Simulation summary

Task: estimate the hybrid DFT (HSE06) result for a silicon dangling bond backed by two Si and one O near the interface of SiO2 on Si0.75Ge0.25(001) biaxially strained to Si (0.7 Å into the Si0.75Ge0.25 from interface 2, total charge 0, reaction: Si-H + HF → Si-F + H2) (remark: one path at one site in one model; an end point may not be fully relaxed; the products have a lower arrangement; not checked against measurements).
Answer: energy of the reaction end point, taking the isolated charge-neutral passivated site plus HF(g) as zero 0.07 eV

Q: What does DFT (r2SCAN) give for a Si dangling bond (backed by two C and one N) near the interface of nitrided SiO2 on 4H-SiC(11-20) (0.6 Å into the 4H-SiC from interface 1, total charge 0, reaction: Si-H + HF → Si-F + H2) (remark: one path at one site in one model; the products have a lower arrangement; not checked against measurements)?
A: The energy of the reaction end point, taking the isolated charge-neutral passivated site plus HF(g) as zero is -0.56 eV.